{"compound": "Pd4PtS", "space_group": "C2/m", "method": "GGA-PBEsol", "average distance from the S site to its 12 nearest neighbors [Å]": 2.745}